Simulation summary

Calculations on a neutral tantalum-on-molybdenum antisite defect in Mo1 Ta2 in I4/mmm, no. 139 (calculated in a cell of 27 atoms) with OFR2 yield a density of states within about 0.4 eV of the Fermi level of 0.992 states/eV per atom.